Simulation summary

* zincblende CdSe (1 1 0), 10.8 Å thick film: PET-MAD-S 1.6 (machine-learned potential) surface energy γ 0.37 J/m²
* CaSrTe2 (1 1 0) (space group P4/mmm), 12.9 Å thick film: r2SCAN surface energy γ 0.33 J/m²
* BiIn (1 1 0) (space group F-43m), 14.5 Å thick film: PBE surface energy γ 0.26 J/m²
* niningerite (MgS), (0 0 1) slab, 15.5 Å thick film: SCAN surface energy γ 0.51 J/m²
* HfTiNi2Sn2 (space group Pmn21), (110) surface, 3.8 Å film: PBE surface energy γ 1.70 J/m²
* Heusler SnCo2Ti (1 1 0), 4.2 Å thick film: PBEsol surface energy γ 1.73 J/m²
* MoWC (0 0 1) (space group P21/c), 9.1 Å thick film: PET-MAD-S 1.6 (machine-learned potential) surface energy γ 3.29 J/m²
* 4H-Ag (0001), 4.8 Å thick film: PBEsol surface energy γ 1.18 J/m² [experimental value: Ag (Fm-3m): mean surface energy 1.14 J/m²]
* MgAl5 (space group C2/m), (010) surface, 7.3 Å film: PBEsol surface energy γ 1.04 J/m²
* Te (0001) (space group P3121), 10.0 Å thick film: SCAN surface energy γ 0.41 J/m²
* double perovskite MoZnBa2O6 (1 1 0), 5.8 Å thick film: PBE surface energy γ 0.65 J/m²
* CaI2 (0 0 1) (space group Pnnm), 11.4 Å thick film: LDA surface energy γ 0.39 J/m²
* Ni2Pd (11-20) (space group P-3m1), 5.3 Å thick film: PBE surface energy γ 1.81 J/m²
* TiCu2Co (1 1 0) (space group P4mm), 4.3 Å thick film: EAM (force field) surface energy γ 1.63 J/m²
* WCoP (0 0 1) (space group Pnma), 10.0 Å thick film: PET-OMat-S (machine-learned potential) surface energy γ 2.32 J/m²
* Ni2Pd2PtFe (1 0 0) (space group C2), 8.7 Å thick film: PBE (remark: doubtful: it includes the strain energy of another functional's geometry) surface energy γ 1.64 J/m²
* MoW2 (0 0 1) (space group I4/mmm), 18.9 Å thick film: EAM (force field) surface energy γ 3.21 J/m²
* InZr2C MAX phase (11-20), 6.7 Å thick film: r2SCAN+rVV10 (remark: doubtful: it includes the strain energy of another functional's geometry) surface energy γ 2.25 J/m²
* PtRu5 (0 1 0) (space group Pmmn), 12.9 Å thick film: r2SCAN surface energy γ 3.15 J/m²
* Ni2GeSi (0 1 0) (space group Pmc21), 16.9 Å thick film: PBE (remark: doubtful: it includes the strain energy of another functional's geometry) surface energy γ 2.07 J/m²
* GaAs (1 1 0), 10.1 Å thick film: PBEsol surface energy γ 0.69 J/m² [experimental value: surface energy 0.86 J/m² (zinc-blende, (110) face)]
* Al5P4As (1 0 0) (space group I-4), 17.4 Å thick film: SCAN (remark: doubtful: it includes the strain energy of another functional's geometry) surface energy γ 1.71 J/m²
* Lu (space group P63/mmc), (11-20) surface, 7.0 Å film: SevenNet-l3i5 (machine-learned potential) surface energy γ 0.75 J/m²
* AlGa4PAs4 (1 0 0) (space group I-4m2), 8.0 Å thick film: PBEsol surface energy γ 0.74 J/m²
* Ta2O5 (space group Cmmm), (010) surface, 13.0 Å film: RPBE (remark: doubtful: it includes the strain energy of another functional's geometry) surface energy γ 0.32 J/m²
* GeSnO4 (0 1 0) (space group Cmmm), 13.3 Å thick film: PBEsol surface energy γ 1.08 J/m²
* AlGa3N4 (space group Cm), (010) surface, 4.8 Å film: PET-MAD-S 1.6 (machine-learned potential) surface energy γ 2.11 J/m²
* Ni4PtFe5 (1 1 0) (space group Pmmm), 4.2 Å thick film: EAM (force field) surface energy γ 1.77 J/m²
* NiCoFe (1 0 0) (space group I4mm), 6.1 Å thick film: PBEsol surface energy γ 2.75 J/m²
* LaTaO4 (space group Cmc21), (010) surface, 15.0 Å film: PET-OMAD-S (machine-learned potential) surface energy γ 0.46 J/m²
* SnMgN2 (11-20) (space group P3m1), 6.8 Å thick film: LAK (remark: doubtful: it includes the strain energy of another functional's geometry) surface energy γ 1.46 J/m²
* FeSe (11-20) (space group P63/mmc), 5.6 Å thick film: PBEsol surface energy γ 0.82 J/m²